First-principles data

At the GW (G0W0@PBEsol) level, orthorhombic InS shows a calculated bandgap of 1.53 eV. Experimentally, InS (Pnnm) has a band gap of 1.9 eV (orthorhombic).

At the WC level, GeSnO3 (Pm-3m, cubic) shows a calculated bandgap of 1.73 eV.

According to HSE06, CaZnO2 (P3m1, trigonal) has a calculated bandgap of 3.31 eV.

At the PBE level, Ti4MoN5 (R-3m, rhombohedral) (uniaxial strain ∥ [0001]: +3%) shows a calculated bandgap of 0.00 eV.

At the PW91 level, TiMoN2 (P-3m1, trigonal) (P-3m1 chemical order, 62% hetero-pairs) shows a calculated bandgap of 0.00 eV.

According to r²SCAN, β-Si3N4 (8 GPa) has a calculated bandgap of 5.11 eV. Measurements on Si3N4 (amorphous) at ambient pressure find a band gap of 5.0 eV (298 K).

At the LDA level, AuBe5-type ZrNi5 (F-43m, cubic) ((111) in-plane biaxial strain of -1.2%) shows a calculated bandgap of 0.00 eV. In the lab, unstrained ZrNi5 (AuBe5 type, F-43m) shows a band gap of 0 eV (a metal, no gap).

At the r²SCAN level, Sn2Si4CGe5 (Cm) shows a calculated bandgap of 0.00 eV.

According to PBE, PtCdPb (F-43m, cubic) has a calculated bandgap of 0.00 eV.

At the PBE level, Ag5CuSn2 (Pmm2, orthorhombic) (+6.75% shear, axes [010] and [100]) shows a calculated bandgap of 0.00 eV.

At the HSE06@PBE level, InGa3S4 (P3m1) shows a calculated bandgap of 2.10 eV.

At the GW (G0W0@PBE) level, InAlN2 (P3m1) (+1% biaxial strain in the (0001) plane) shows a calculated bandgap of 1.81 eV. When Al0.5In0.5N (alloy, wurtzite, P63mc) is measured, the optical gap is 2.56 eV (film, sputtered on sapphire, degenerate n-type 10^20-10^21 cm-3, Burstein-Moss shifted).